DFT (LDA) run on rocksalt NpSe(110) surface, 8.0 Å thick film finished: workfunction = 3.25 eV